CdRb2I2Cl2 [Ama2] by r²SCAN+rVV10 -> mean Bader basin volume (Rb) 29.2 Å³, mean Bader basin volume (Cd) 20.8 Å³, mean Bader basin volume (I) 53.2 Å³, mean Bader basin volume (Cl) 35.1 Å³
Fe4La2SrBa5O15 [Cc] by r²SCAN+U -> electrons per atom (filled shells, Fe 3d) 5.8, band centre from the valence band top (filled shells, Fe 3d) -4.92 eV, electrons per atom (filled shells, O 2p) 5.2, band centre from the valence band top (filled shells, O 2p) -1.94 eV